Simulation summary

With hybrid DFT (HSE06), we obtain for intermetallic Pt2AlIn2 [Cm] a DOS within ~0.4 eV of EF of 0.184 states/eV per atom and a ΔE_mix vs. P-3m1 Pt2In3 and P-3m1 Pt2Al3 of 83.75 meV per atom.

With DFT (r2SCAN), we obtain for Cr at the Mn position (CrMn) in intermetallic Mn2Ga5 [P4/mbm] (1 out of 12) a DOS within ~0.4 eV of EF of 0.358 states/eV per atom, a spin polarization P close to the Fermi level of 7.20 %, a net μ_spin per cell of 29.86 μ_B and a max. atomic spin moment ms of 2.965 μ_B.

With hybrid DFT (HSE06), we obtain for intermetallic Ir2RhCoAl4 [R-3m] a DOS within ~0.4 eV of EF of 0.261 states/eV per atom.

Calculations on intermetallic Be6NiZn [R-3m] with DFT (r2SCAN) yield a DOS within ~0.4 eV of EF of 0.189 states/eV per atom.

Calculations on a neutral Pd vacancy (site 1 of 2) in MgPtPd4 [Cmmm] (36-atom cell) with DFT-PBEsol yield a DOS within ~0.4 eV of EF of 0.920 states/eV per atom.

With optB88-vdW, we obtain for Zn substituting for Sn (6-fold site) in Ir2PdSn4 [R-3m] (1 in 16) a DOS within ~0.4 eV of EF of 0.445 states/eV per atom.

Calculations on C at the S position (CS) in niobium sulfide (NbS) [P-3m1] (1 out of 18) with DFT-PBEsol yield a DOS within ~0.4 eV of EF of 0.598 states/eV per atom.

With HSE12, we obtain for W substituting for Bi in La3BiO [R-3m] (1 in 7) a DOS within ~0.4 eV of EF of 0.652 states/eV per atom.